Calculated properties

- rhombohedral NiAgCu5 (space group R3m): EAM (force field) c44 27.44 GPa, Hill-averaged Poisson ratio 0.384, speed of sound (longitudinal, polycrystalline) 4.232 km s⁻¹, isotropic aggregate VS 1.834 km s⁻¹, elastic-constant Debye temperature TD 264.4 K
- tetragonal Mg5Sn3 (space group P4/mmm), on the lattice of Cd5Sn3: PET-OMat-S (machine-learned potential) c44 6.32 GPa, Hill-averaged Poisson ratio 0.388, speed of sound (longitudinal, polycrystalline) 3.559 km s⁻¹, isotropic aggregate VS 1.520 km s⁻¹, elastic-constant Debye temperature TD 174.8 K
- MnCo2Tl3 (space group P4/mmm): SevenNet-0 (machine-learned potential) c44 8.92 GPa, Hill-averaged Poisson ratio 0.425, speed of sound (longitudinal, polycrystalline) 2.768 km s⁻¹, isotropic aggregate VS 1.000 km s⁻¹, elastic-constant Debye temperature TD 128.3 K
- tetragonal ScSF (space group P4/nmm): PET-OMAD-S+D3(BJ) (machine-learned potential) c44 68.99 GPa, Hill-averaged Poisson ratio 0.258, speed of sound (longitudinal, polycrystalline) 7.567 km s⁻¹, isotropic aggregate VS 4.324 km s⁻¹, elastic-constant Debye temperature TD 608.2 K